Calculations on the (11-20) surface of Mn2STe [R3m] (8.3 Å film) with PET-OMat-S (machine-learned potential) yield a surface energy per unit area of 0.28 J m⁻².
With PBEsol, we obtain for the (101̄0) wurtzite cadmium(II) telluride surface (film 7.9 angstroms in thickness) a surface energy per unit area of 0.23 J m⁻².
With PBE+D3, we obtain for the (100) surface of orthorhombic magnesium zinc oxide (MgZnO₂) [Pmn2₁] (film 6.6 angstroms in thickness) (remark: doubtful: it includes the strain energy of another functional's geometry) a surface energy per unit area of 1.42 J m⁻².
Calculations on the (11-20) surface of Pb5SSe2Te2 [R3m] (4.4 Å film) with PW91 (remark: doubtful: it includes the strain energy of another functional's geometry) yield a surface energy per unit area of 0.23 J m⁻².
With r2SCAN, we obtain for the (010) surface of HfTa2Nb2C5 [Imm2] (6.7 Å film) a surface energy per unit area of 1.63 J m⁻².
Calculations on the (101̄0) wurtzite indium monophosphide surface [P6₃mc] (film 7.3 angstroms in thickness) with PET-OMAD-S (machine-learned potential) yield a surface energy per unit area of 0.60 J m⁻². Experiment gives InP (F-43m) a surface energy of 0.86 J/m² (single crystal, (110) face, indentation bend fracture).
Calculations on the (110) surface of GaP (gallium monophosphide) (film 9.7 angstroms in thickness) with LDA (remark: doubtful: it includes the strain energy of another functional's geometry) yield a surface energy per unit area of 0.98 J m⁻². In experiments on it, the surface energy is 1.9 J/m² (zinc-blende, (110) face).
Calculations on the (110) half-Heusler CoSbZr surface (film 10.8 angstroms in thickness) with r2SCAN yield a surface energy per unit area of 1.86 J m⁻².
Calculations on the (112̄0) hexagonal intermetallic CoAg surface [P6̄m2] (film 6.7 angstroms in thickness) with PBEsol yield a surface energy per unit area of 1.28 J m⁻².
Calculations on the (112̄0) surface of trigonal SiC (carborundum) [P3m1] (film 7.7 angstroms in thickness) with PBEsol yield a surface energy per unit area of 2.77 J m⁻². As measured, SiC (hexagonal, P63mc) has a mean surface energy of 3 J/m².
Calculations on the (112̄0) trigonal SeTeZn₂ surface [P3m1] (film 8.4 angstroms in thickness) with PET-OMat-S (machine-learned potential) yield a surface energy per unit area of 0.17 J m⁻².
With PBE, we obtain for the (110) tetragonal CNSc₂ surface [P4/mmm] (film 9.2 angstroms in thickness) a surface energy per unit area of 1.22 J m⁻².
Calculations on the (001) surface of NiB [Cmcm] (7.4 Å film) with PBE (remark: doubtful: it includes the strain energy of another functional's geometry) yield a surface energy per unit area of 2.47 J m⁻².
With PET-OMAD-S+D3(BJ) (machine-learned potential), we obtain for the (110) surface of tetragonal NbP (niobium monophosphide) [I4₁md] (film 5.9 angstroms in thickness) a surface energy per unit area of 3.25 J m⁻².
With SevenNet-0 (machine-learned potential), we obtain for the (010) surface of monoclinic platinum nickel silicide (Pt₃NiSi₄) [P2₁/m] (film 7.1 angstroms in thickness) a surface energy per unit area of 0.93 J m⁻².
With PET-OMat-S (machine-learned potential), we obtain for the (001) bcc indium metal surface (film 13.3 angstroms in thickness) a surface energy per unit area of 0.40 J m⁻². In experiments on In (I4/mmm), the mean surface energy is 0.63 J/m² (generally measured just below the melting point).